Simulation summary

| Crystal | Space group | Case | Functional | Result | measured |
|---|---|---|---|---|---|
| rhombohedral Ru3Ir2Ni2 | R-3m, no. 166 | -1% biaxial strain in the (10-10) plane | HSE06 | density of states N(E) averaged over approximately E_F ± 0.2 eV 0.817 states/eV per atom | - |
| monoclinic LiH3O2 | C2/m, no. 12 | +1.5% biaxial strain in the (001) plane | HSE06+BSE | lowest direct exciton binding energy 1.304 eV; lowest bright exciton energy 5.698 eV; index of refraction at 589 nm (excitons included) 1.575 | unstrained LiH3O2 (monoclinic, C2/m): refractive index = 1.46 (at 589 nm, least principal value, 298 K) |
| monoclinic C4H6N6Se3 | C2/c, no. 15 | - | PBE0 | theoretical smallest valence-to-conduction band gap at the same k-point 2.768 eV | - |
| Ga2Al4N3As3 | Cm | - | PBEsol | atomic volume 15.9 Å3/atom | - |